Computed values

ordered Mg0.5CdZn0.5SO (Pm) | rMS-RPBEl (remark: doubtful: it includes the strain energy of another functional's geometry) | ΔH_mix relative to MgCd2ZnO4 (Pm) and MgCd2ZnS4 (Pm): 6.080 meV per atom